[r²SCAN] Ce3Ir2Cu2Si4 [Immm]: sizes of spin moments (with spin-orbit coupling, Ce) = 0.77 μB